SrAu$_{5}$ (No. 191) | DFT (PBE) | enthalpy of formation -0.46 eV/atom
RbNaCu2O4 (Pmmn) | r²SCAN+rVV10 | enthalpy of formation -1.14 eV/atom